DFT results

Crystal  Symmetry  Method  Result
monoclinic RbCeVO5  C2/c, monoclinic  r2SCAN meta-GGA  m_h* (∥ c) 0.70 m_e; hole mass along the b-axis 16 m_e; m_h* (⊥ bc plane) 39 m_e
triclinic ZnInGaTeS3  P1, triclinic  r²SCAN+rVV10  effective mass of holes in a direction inclined at 7° to [11−1] 0.37 m_e; effective mass of holes in a direction inclined at 26° to [011] 1.8 m_e; effective mass of holes in a direction inclined at 27° to [1−10] 6.0 m_e
monoclinic NaTlFeCl5  C2/c, monoclinic  r²SCAN+U+rVV10  hole mass along the b-axis 9.7 m_e; m* of holes at 5° from the normal to (001) 17 m_e; hole eff. mass (5° from a) 30 m_e
orthorhombic LiSeH  Ama2, orthorhombic  r2SCAN meta-GGA  m_h* (∥ a) 0.46 m_e; m_h* (∥ c) 1.7 m_e; hole mass along the b-axis 1.8 m_e
rhombohedral MgMnSe2  R3m, rhombohedral  r²SCAN+rVV10  ab-plane hole mass 0.82 m_e; m_h* (∥ c) 44 m_e
trigonal KSmMgCl6  P-31c, trigonal  r²SCAN+rVV10  ab-plane hole mass 16 m_e; m_h* (∥ c) 3.9 m_e
monoclinic Ba3Ac2PuN6  C2/m, monoclinic  r2SCAN meta-GGA  effective mass of holes in a direction inclined at 5° to [10−1] 0.64 m_e; effective mass of holes in a direction inclined at 4° to [101] 0.94 m_e; hole mass along the b-axis 1.2 m_e
rhombohedral Bi6AtO12  R-3, rhombohedral  r²SCAN+rVV10  ab-plane hole mass 11 m_e; m_h* (∥ c) 1.9 m_e
tetragonal NaTlMgF6  P42nm, tetragonal  r2SCAN meta-GGA  ab-plane hole mass 4.8 m_e; m_h* (∥ c) 43 m_e
monoclinic Al2S3  C2/m, monoclinic  r2SCAN meta-GGA  m* of holes at 6° from the c-axis 0.55 m_e; effective mass of holes at 6° to the bc-plane normal 2.5 m_e; hole mass along the b-axis 6.6 m_e
triclinic NiCr2O6  P-1, triclinic  r²SCAN+U  m* of holes at 8° from the normal to (001) 1.7 m_e; effective mass of holes in a direction inclined at 5° to [110] 2.5 m_e
orthorhombic Tl2CuCl3F  Cmmm, orthorhombic  r2SCAN meta-GGA  m_h* (∥ a) 0.60 m_e; hole mass along the b-axis 4.1 m_e; m_h* (∥ c) 4.3 m_e